Simulation summary

According to r2SCAN, tetragonal MnCa2Sb2 (space group P4_2/mcm, no. 132) has a magnetic moment of 0.00 Bohr magnetons per atom.
According to r2SCAN, hexagonal CuK3C4 (space group P6_3/mmc, no. 194) has a formation energy per atom of 0.21 eV per atom.
According to PBE, cubic Ti2H3 (space group Pn-3m, no. 224) has a magnetic moment of 0.00 Bohr magnetons per atom.
According to r²SCAN+U, with Eu²⁺ and U = 5 eV, Eu2BrF3 (space group P-3m1) has a lowest empty 4f level in r2SCAN+U of 13.4 eV and a top of the occupied 4f states (r2SCAN+U) of 2.8 eV.